Computed values

With scalar-relativistic r2SCAN, we obtain for the B + La system (two neutral atoms in free space) (lowest electronic state found, the interaction energy over the bare nuclei's repulsion) (remark: not checked against measurements; r2SCAN's free La atom has a configuration that isn't the lowest in CCSD(T)) a screening function φ(1.4 Å) of 0.00218, a screening function φ(1.5 Å) of 0.00108, a screening function φ(1.6 Å) of 0.000255, a screening function φ(1.8 Å) of -0.000779 and a screening function φ(2 Å) of -0.00126. Calculations on the P + Sb system (two neutral atoms in free space) (lowest electronic state found, the interaction energy over the bare nuclei's repulsion) with scalar-relativistic r2SCAN (remark: not checked against measurements; the basis may hold a barely bound electron too tightly) yield a screening function φ(0.4 Å) of 0.0956. Calculations on the Mn + Sr system (two neutral atoms in free space) (lowest electronic state found, the interaction energy over the bare nuclei's repulsion) with scalar-relativistic r2SCAN (remark: not checked against measurements) yield a screening function φ(1.2 Å) of 0.00392, a screening function φ(1.3 Å) of 0.00271, a screening function φ(1.4 Å) of 0.00188, a screening function φ(1.5 Å) of 0.00132, a screening function φ(1.6 Å) of 0.000925 and a screening function φ(1.8 Å) of 0.000463. Calculations on the Co + Y system (two neutral atoms in free space) (lowest electronic state found, the interaction energy over the bare nuclei's repulsion) with scalar-relativistic r2SCAN (remark: not checked against measurements) yield a screening function φ(0.6 Å) of 0.0376, a screening function φ(0.7 Å) of 0.0245 and a screening function φ(0.8 Å) of 0.0155. With scalar-relativistic r2SCAN, we obtain for the O + Zn system (two neutral atoms in free space) (lowest electronic state found, the interaction energy over the bare nuclei's repulsion) (remark: not checked against measurements) a screening function φ(0.125 Å) of 0.413, a screening function φ(0.15 Å) of 0.356, a screening function φ(0.2 Å) of 0.269, a screening function φ(0.25 Å) of 0.210, a screening function φ(0.3 Å) of 0.170 and a screening function φ(0.35 Å) of 0.137. With scalar-relativistic r2SCAN, we obtain for the Sc + Cs system (two neutral atoms in free space) (lowest electronic state found, the interaction energy over the bare nuclei's repulsion) (remark: not checked against measurements) a screening function φ(0.25 Å) of 0.174, a screening function φ(0.3 Å) of 0.134, a screening function φ(0.35 Å) of 0.106, a screening function φ(0.4 Å) of 0.0854, a screening function φ(0.45 Å) of 0.0702 and a screening function φ(0.5 Å) of 0.0578. Calculations on the Be + Cu system (two neutral atoms in free space) (lowest electronic state found, the interaction energy over the bare nuclei's repulsion) with scalar-relativistic r2SCAN (remark: not checked against measurements) yield a screening function φ(1.4 Å) of 0.00133, a screening function φ(1.5 Å) of 0.000188, a screening function φ(1.6 Å) of -0.000676 and a screening function φ(1.8 Å) of -0.00176. With scalar-relativistic r2SCAN, we obtain for the N + Zr system (two neutral atoms in free space) (lowest electronic state found, the interaction energy over the bare nuclei's repulsion) (remark: not checked against measurements; r2SCAN's free Zr atom has a configuration that isn't the lowest in CCSD(T)) a screening function φ(1.4 Å) of -0.000938 and a screening function φ(1.5 Å) of -0.00175. With scalar-relativistic r2SCAN, we obtain for the F + Sn system (two neutral atoms in free space) (lowest electronic state found, the interaction energy over the bare nuclei's repulsion) (remark: not checked against measurements) a screening function φ(0.5 Å) of 0.0695, a screening function φ(0.6 Å) of 0.0467, a screening function φ(0.7 Å) of 0.0322, a screening function φ(0.8 Å) of 0.0227, a screening function φ(0.9 Å) of 0.0163 and a screening function φ(1 Å) of 0.0113. Calculations on an isolated pair of neutral O and Os atoms (lowest electronic state found, the interaction energy over the bare nuclei's repulsion) with scalar-relativistic r2SCAN (remark: not checked against measurements) yield a screening function φ(0.2 Å) of 0.217, a screening function φ(0.25 Å) of 0.166, a screening function φ(0.3 Å) of 0.129, a screening function φ(0.35 Å) of 0.101, a screening function φ(0.4 Å) of 0.0793 and a screening function φ(0.45 Å) of 0.0634. With scalar-relativistic r2SCAN, we obtain for the Br + Hg system (two neutral atoms in free space) (lowest electronic state found, the interaction energy over the bare nuclei's repulsion) (remark: not checked against measurements) a screening function φ(0.8 Å) of 0.0123, a screening function φ(0.9 Å) of 0.00854, a screening function φ(1 Å) of 0.00589, a screening function φ(1.1 Å) of 0.00409, a screening function φ(1.2 Å) of 0.00286 and a screening function φ(1.3 Å) of 0.00200. Calculations on the In + Te system (two neutral atoms in free space) (lowest electronic state found, the interaction energy over the bare nuclei's repulsion) with scalar-relativistic r2SCAN (remark: not checked against measurements) yield a screening function φ(0.35 Å) of 0.0895, a screening function φ(0.4 Å) of 0.0713, a screening function φ(0.45 Å) of 0.0583, a screening function φ(0.5 Å) of 0.0481, a screening function φ(0.6 Å) of 0.0328 and a screening function φ(0.7 Å) of 0.0223. Calculations on the V + Sb system (two neutral atoms in free space) (lowest electronic state found, the interaction energy over the bare nuclei's repulsion) with scalar-relativistic r2SCAN (remark: not checked against measurements) yield a screening function φ(0.25 Å) of 0.175, a screening function φ(0.3 Å) of 0.135, a screening function φ(0.35 Å) of 0.106, a screening function φ(0.4 Å) of 0.0852, a screening function φ(0.45 Å) of 0.0696 and a screening function φ(0.5 Å) of 0.0573. With scalar-relativistic r2SCAN, we obtain for the Cl + Tl system (two neutral atoms in free space) (lowest electronic state found, the interaction energy over the bare nuclei's repulsion) (remark: not checked against measurements; lacks spin-orbit coupling, which matters here) a screening function φ(1 Å) of 0.00793, a screening function φ(1.1 Å) of 0.00569, a screening function φ(1.2 Å) of 0.00409, a screening function φ(1.3 Å) of 0.00291, a screening function φ(1.4 Å) of 0.00202 and a screening function φ(1.5 Å) of 0.00134. With scalar-relativistic r2SCAN, we obtain for the Ne + Rh system (two neutral atoms in free space) (lowest electronic state found, the interaction energy over the bare nuclei's repulsion) (remark: not checked against measurements) a screening function φ(1.8 Å) of 0.000557, a screening function φ(2 Å) of 0.000290, a screening function φ(2.2 Å) of 0.000138, a screening function φ(2.4 Å) of 6.57e-05, a screening function φ(2.6 Å) of 3.06e-05 and a screening function φ(2.8 Å) of 1.27e-05. Calculations on an isolated pair of neutral S and Ag atoms (lowest electronic state found, the interaction energy over the bare nuclei's repulsion) with scalar-relativistic r2SCAN (remark: not checked against measurements) yield a screening function φ(2 Å) of -0.000347 and a screening function φ(2.2 Å) of -0.000491.